Calculations on Ge₂HfO₈Ti (space group P2, No. 3) with r²SCAN yield a computed maximum bandgap in the neighbourhood of the Fermi energy of 3.100 eV and a computed E_LUMO − E_HOMO of 3.100 eV.

With DFT-LDA, we obtain for a Ca₄PbTe₅(100) slab (space group I4/mmm, No. 139) (4.5 Å film) (remark: doubtful: it includes the strain energy of another functional's geometry) a γ_surf of 0.60 J/m^2.

Calculations on GeNTi₂ (space group R3̄m, No. 166) with r²SCAN yield a computed bandgap energy of 0.00 eV.

Calculations on the point defect Te(Sb) (site 1 of 2) in As₅Ga₇Sb₂ (space group Cm, No. 8) (1 in 6) with SG4 (remark: doubtful) yield a substitution energy of 0.12 eV.

With HSEsol, we obtain for the point defect Hf(Y) in a sheet of I₃Y (1 in 8) a computed maximum bandgap in the neighbourhood of the Fermi energy of 2.687 eV, a computed E_LUMO − E_HOMO of 1.148 eV, a total magnetic moment per cell of 1 μ_B and a largest local spin magnetic moment μ_spin of 0.647 μ_B.

With HSE, we obtain for the point defect Y(Sc) (site 1 of 3) in MnS₆Sc₃ (space group R3, No. 146) (1 in 9) an average DOS within approximately ±0.4 eV of the Fermi level of 0.237 states/eV per atom, a spin polarization near the Fermi level of 99.19 %, a total magnetic moment per cell of 12 μ_B and a largest local spin magnetic moment μ_spin of 4.268 μ_B.

With HSE, we obtain for Br₆GeScTl (space group P312, No. 149) an effective mass of electrons of 2.65 m_0.

With r²SCAN, we obtain for an Al₄Ir₂NiRu(110) slab (space group P4mm, No. 99) (4.2 Å film) a γ_surf of 2.34 J/m^2.

Calculations on CuHfInS₃ (space group P2₁/m, No. 11) with PET-OMat-S (machine-learned potential) yield a mean atomic volume of 22.3 Å3/atom.

With GAM, we obtain for the neutral point defect Oᵢ in Ca₃Se₄Sn (space group Cmmm, No. 65) (32-atom cell, from the pure elements) (remark: doubtful: it includes the strain energy of another functional's geometry) an E_form of -0.63 eV.

Calculations on a (112̄0) thin film of IrRhSi₂Zn₄ (about 8 Å thick, with Co for the outermost Ir) with HISS yield an average DOS within approximately ±0.2 eV of the Fermi level of 0.213 states/eV per atom.

With PET-OMAD-S (machine-learned potential), we obtain for MoWGe2Si2 (space group Amm2) a transverse wave speed cT in a polycrystalline solid of 3.961 km s⁻¹ and a Debye temperature from elastic constants of 538.8 K.